PBEsol gives YSc₂AlN₄ [Pm] a hole effective mass (harmonic mean over directions) of 0.523 m_0, an arithmetic mean of the Voigt and Reuss shear moduli of 47.57 GPa, a Hill-averaged Young's modulus of 128.9 GPa, a VRH Poisson's ratio of 0.355 and a polycrystalline longitudinal sound velocity of 7.218 km/s. HISS gives RuGe [Pnma] a mean atomic volume of 14.3 Å3/atom.